| Formula | Case | Functional | Remark | Smallest of the three pseudocubic lattice parameters [Å] | Intermediate-length cell edge in the pseudocubic setting [Å] | Longest pseudocubic axis [Å] |
|---|---|---|---|---|---|---|
| antipolar orthorhombic (Pbca) ZrO2 with Y on 6.25% of the cation sites and compensating vacancies on 1.56% of the O sites | clamped to the polar phase's (111) plane at 0% biaxial strain, in its own lowest orientation, one quasi-random Zr30Y2O63 cell | r2SCAN+rVV10 | not checked against measurements | 5.055 | 5.115 | 5.271 |
| tetragonal (P42/nmc) Hf₀.₅Zr₀.₅O₂ doped with 6.25 at.% C (cation basis) | σ = 0, single SQS configuration, Hf₁₅Zr₁₅C₂O₆₄ | DFT-HSE06 | not checked against measurements; the tetragonal cell is distorted, and is tetragonal only on average | 5.089 | 5.095 | 5.193 |
| polar orthorhombic (Pca21) ZrO₂ with Si on 6.25% of the cation sites | coherent with the (001) plane of the polar phase at -2% biaxial strain, in its own most stable orientation, one SQS supercell (Zr₃₀Si₂O₆₄) | r2SCAN+rVV10 | not checked against measurements | 4.948 | 5.118 | 5.200 |
| (Mg, Nb)-codoped t-ZrO₂ (P42/nmc) with dopants on 3.12% and 6.25% of cation sites, respectively | σ = 0, single SQS configuration, Zr₂₉Nb₂MgO₆₄ | r2SCAN+rVV10 | not checked against measurements | 5.072 | 5.072 | 5.201 |
| cerium-substituted P21/c ZrO₂ (12.5% of cation sites) with the dopants filling adjacent cation planes in turn, the planes stacked along the polar phase's b axis | Zr₂₈Ce₄O₆₄ cell at its equilibrium lattice parameters | r2SCAN+rVV10 | - | 5.179 | 5.278 | 5.304 |
| m-phase ZrO₂ (P21/c) with a titanium content of 6.25% of all cations | coherent with the (001) plane of the polar phase at +3% biaxial strain, in its own most stable orientation, one SQS supercell (Zr₃₀Ti₂O₆₄) | DFT (LDA) | not checked against measurements | 5.048 | 5.145 | 5.357 |
| antipolar orthorhombic (Pbca) Hf0.5Zr0.5O2 with Y on 6.25% of the cation sites and compensating vacancies on 1.56% of the O sites | clamped to the polar phase's (111) plane at +3% biaxial strain, in its own lowest orientation, one quasi-random Hf15Zr15Y2O63 cell | DFT-r2SCAN | not checked against measurements | 5.124 | 5.164 | 5.315 |
| non-polar orthorhombic (Pbcn) HfO2 with Y on 6.25% of the cation sites, Ce on 3.12% of the cation sites and compensating vacancies on 1.56% of the O sites | stress-free, one quasi-random Hf29Y2CeO63 cell | DFT-r2SCAN | - | 4.970 | 5.243 | 5.714 |
| Hf₀.₅Zr₀.₅O₂ in the tetragonal P42/nmc structure with Y replacing 12.5% of the cations, charge-balanced by vacancies on 3.12% of the O sites | coherent with the (001) plane of the polar phase at -2% biaxial strain, in its own most stable orientation, one SQS supercell (Hf₁₄Zr₁₄Y₄O₆₂) | DFT-r2SCAN | not checked against measurements; the tetragonal cell is distorted, and is tetragonal only on average | 4.988 | 5.167 | 5.207 |
| monoclinic (P21/c) Hf0.5Zr0.5O2 with Y on 18.8% of the cation sites and compensating vacancies on 4.69% of the O sites | stress-free, one quasi-random Hf13Zr13Y6O61 cell | DFT-HSE06 | not checked against measurements | 5.206 | 5.215 | 5.346 |
| antipolar orthorhombic (Pbca) Hf0.5Zr0.5O2 with Ti on 6.25% of the cation sites | clamped to the polar phase's (001) plane at 0% biaxial strain, in its own lowest orientation, one quasi-random Hf15Zr15Ti2O64 cell | r2SCAN+rVV10 | not checked against measurements | 4.994 | 5.019 | 5.243 |
| monoclinic (P21/c) HfO2 with Al on 6.25% of the cation sites, Ti on 3.12% of the cation sites and compensating vacancies on 1.56% of the O sites | stress-free, one quasi-random Hf29Al2TiO63 cell | DFT-HSE06 | not checked against measurements | 5.111 | 5.125 | 5.306 |
| monoclinic (P21/c) HfO2 with Sn on 3.12% of the cation sites and uncompensated vacancies on 1.56% of the O sites | stress-free, one quasi-random Hf31SnO63 cell | DFT-PBEsol | not checked against measurements | 5.085 | 5.186 | 5.269 |
| tetragonal (P42/nmc) Hf0.5Zr0.5O2 with Y on 3.12% of the cation sites, Ga on 3.12% of the cation sites and compensating vacancies on 1.56% of the O sites | stress-free, one quasi-random Hf15Zr15YGaO63 cell | DFT (LDA) | not checked against measurements | 5.021 | 5.025 | 5.098 |
| monoclinic (P21/c) HfO2 with Al on 6.25% of the cation sites, Y on 6.25% of the cation sites and compensating vacancies on 3.12% of the O sites | stress-free, one quasi-random Hf28Al2Y2O62 cell | DFT-r2SCAN | not checked against measurements | 5.145 | 5.167 | 5.294 |
| HfO₂ in the orthorhombic Pbcn structure | epitaxially strained to the (011) plane of the polar phase at +1% biaxial strain, in its own lowest-energy orientation | DFT-PBEsol | not checked against measurements | 4.865 | 5.281 | 5.561 |